First-principles data

| Formula | Symmetry | System | Theory | Remark | ⁹¹Zr isotropic hyperfine coupling constant [MHz] |
|---|---|---|---|---|---|
| monoclinic ZrO2 | P21/c | F on O's site next to La on Zr's site, charge +1, spin 1/2, on the O site with 3 Zr at a mean 2.09 Å, about C1 symmetry, nucleus: Zr with 7 O at 2.03 to 2.47 Å, 2.06 Å from the atom with the most spin | DFT-HSE06 | a lower, rearranged state exists; the isotropic part is numerically unsure by about 3 MHz; the isotropic part lacks core polarization | 15.2 |
| ordered Hf0.5Zr0.5O2 | Pc | (F_O–F_O) defect complex, polar orthorhombic phase, Hf and Zr in alternate (001) planes, charge -1, spin 1/2, on the O site with 1 Hf and 2 Zr at a mean 2.11 Å and the O site with 1 Hf and 2 Zr at a mean 2.11 Å, about C1 symmetry, nucleus: Zr with 5 O at 2.17 to 2.80 Å and 2 F at 2.20 to 2.32 Å, with the most spin | PBEsol on HSE06 geometries | hardly checked against measurements for such a metal; this charge is never the stable one; much of the isotropic part may be the PAW potential's error; the isotropic part is numerically unsure by about 3 MHz; the orbital term is left out, and may be large; the isotropic part lacks core polarization | -9.89 |
| zirconium orthosilicate | I4_1/amd | (P_Si–V_O) defect complex, charge 0, spin 1/2, about Cs symmetry, nucleus: Zr with 7 O at 2.12 to 2.28 Å, 3.67 Å from the atom with the most spin | r²SCAN on HSE06 geometries | hardly checked against measurements for such a metal; much of the isotropic part may be the PAW potential's error; the isotropic part is numerically unsure by about 3 MHz; the orbital term is left out, and may be large; the isotropic part lacks core polarization; in a test radical the isotropic part was over 25% off the all-electron value | 4.20 |
| aluminum nitride | - | (Si_Al–Zr_Al) defect complex, charge +1, spin 1/2, about C1 symmetry, nucleus: Zr with 5 N at 2.03 to 2.73 Å, part of the defect and with the most spin | DFT-HSE06 | hardly checked against measurements for such a metal; much of the isotropic part may be the PAW potential's error; the isotropic part is numerically unsure by about 3 MHz; the orbital term is left out, and may be large; the isotropic part lacks core polarization | 78.7 |